First-principles data

r²SCAN+rVV10 run on polar orthorhombic (Pca21) ZrO2 with Sn on 6.25% of the cation sites, (111) film at 0% biaxial strain, one quasi-random Zr30Sn2O64 cell finished: mean Z* of Sn = 4.61 e, mean Z* of Zr = 5.36 e, mean Z* of O = -2.66 e